Computed values

According to LDA, In3GaAl2Sb6 [P2, #3] has a computed energy of the lowest unoccupied state relative to the highest occupied state of 0.038 eV.